| Compound | Space group | Case | Functional | Volume [Å³ per atom] |
|---|---|---|---|---|
| In2Ga2SSe3 | P3m1 | at 1 GPa | r2SCAN+D3(BJ) | 25.3 |
| tungsten molybdenum rhenium selenide (W<sub>2</sub>MoReSe<sub>8</sub>) | Pm | - | r2SCAN+rVV10 | 21.3 |